DFT results

| compound | system | method | remark | result |
|---|---|---|---|---|
| one more H atom on RhAl(110) with Al/Rh termination and 13.8 H per nm² already adsorbed | surface cell area 1.01 nm² | RPBE//rev-vdW-DF2 | the same calculation in rev-vdW-DF2 missed its lab check on clean surfaces | formation energy (against H2(g)) 0.07 eV; change in adsorption energy from the clean surface (positive if weaker) 0.44 eV |
| W on Hf's site near the interface of amorphous HfO2 on monolayer WSe2 | 2.7 Å into the amorphous HfO2 from interface 1, at a site bonded to 7 O, Fermi level at the VBM of monolayer WSe2, against bcc W and hcp Hf | HSE06+D3(BJ) | one site in one model; a hybrid's energy for a metal is a doubtful reference; not checked against measurements | formation energy (charge +2) 4.81 eV; formation energy (charge +1) 5.38 eV; formation energy (charge 0) 6.77 eV |